r2SCAN predicts that the (210) surface of CdBeSe$_{2}$ [Pna2$_{1}$] has a surface energy of 0.4 J/m2. r2SCAN predicts that the (112) surface of La$_{3}$CSb [Cmcm] has a surface energy of 0.7 J/m2. r2SCAN predicts that the (100) surface of TiCu3 [Pmmn] has a surface energy of 1.9 J/m2. r2SCAN predicts that the (010) surface of TiO$_{2}$-II has a surface energy of 1.1 J/m2. As measured, TiO2 (rutile, P42/mnm) has a mean surface energy of 2.2 J/m² (calorimetry). r2SCAN gives the (100) surface of VCo [Pm$\bar{3}$m] a surface energy of 2.9 J/m2. r²SCAN+rVV10 predicts that the (100) surface of MgIn$_{2}$Te$_{4}$ [I$\bar{4}$] has a surface energy of 0.5 J/m2. PBEsol predicts that the (105) surface of La$_{5}$Bi$_{4}$Se [Immm] has a surface energy of 0.5 J/m2. r2SCAN predicts that the (201) surface of Ca$_{3}$CdO$_{4}$ [Cmmm] has a surface energy of 0.8 J/m2. r2SCAN predicts that the (10-10) surface of Co2Si3 [P63/mmc] (no spin) has a surface energy of 1.8 J/m2. r²SCAN+rVV10 predicts that the (0001) surface of SrGaGeH [P3m1] (remark: may be polar) has a surface energy of 0.8 J/m2. r2SCAN gives the (112) surface of KBa$_{2}$LaF$_{8}$ [I4/mmm] a surface energy of 0.3 J/m2. r2SCAN predicts that the (013) surface of MgFeCo [Imma] has a surface energy of 1.8 J/m2.